Computed values

compound	case	theory	remark	ΔE<sub>B</sub>(In 1s, initial state) with respect to the pristine-film In average [eV]	initial-state indium 1s core-electron binding energy minus that of the same atom without the defect [eV]
amorphous InGaZnO4 (cooled at 3 K/ps)	In atom (bonded to 6 O; 3.88 Å from the defect) at an O vacancy (charge 0; the missing O was bonded to 2 In and 1 Ga; nearest metals Ga at 1.6 Å, In at 1.8 Å, In at 2.4 Å, Ga at 3.3 Å and Zn at 3.4 Å)	DFT-r2SCAN	not checked against measurements; a learned potential made the glass; with the core hole its sign may differ	-0.06	-0.07
a-InGaZnO (In:Ga:Zn = 2:1:2)	In atom (bonded to 4 O; to 5 O without the defect; 2.40 Å from the defect) at an O vacancy holding one H (charge +1; as H on metal; the missing O was bonded to 1 In, 1 Ga and 1 Zn; nearest metals Ga at 1.6 Å, Zn at 2.0 Å, In at 2.4 Å, Zn at 3.5 Å and Zn at 3.7 Å)	DFT-r2SCAN	not checked against measurements; a learned potential made the glass; without the cell's charged background, about 0.2 eV higher per unit of positive charge; with the core hole its sign may differ	0.29	0.55
am-In<sub>2</sub>O<sub>3</sub>	In atom (bonded to 6 O; 2.52 Å from the defect) at interstitial H (charge +1; as a hydroxyl; nearest metals In at 2.5 Å, In at 2.5 Å, In at 2.6 Å, In at 2.7 Å and In at 2.8 Å)	DFT-r2SCAN	not checked against measurements; a learned potential made the glass; without the cell's charged background, about 0.2 eV higher per unit of positive charge; with the core hole its sign may differ	0.27	0.23
a-InGaZnO (In:Ga:Zn = 3:1:1)	In atom (with a share of the trapped electrons; neighbours O at 2.16, 2.22, 2.25, 2.32 and 2.33 Å; nearest metal In at 2.88 Å; 1.8 Å from the defect) at an O vacancy (charge 0; the missing O was bonded to 3 In; nearest metals In at 1.7 Å, In at 1.8 Å, In at 2.2 Å, In at 3.2 Å and Ga at 3.6 Å)	DFT-r2SCAN	not checked against measurements; a learned potential made the glass; with the core hole its sign may differ	0.21	0.64